compound  symmetry  system  theory  result
tetragonal Pt2NiGa  P4/mmm, No. 123  +4.5% shear, axes [001] and [100]  SCAN+rVV10  net magnetization 0.23 μ_B/atom
rhombohedral Y2CSe  R-3m, No. 166  -  HISS  V/N 20.0 Å3/atom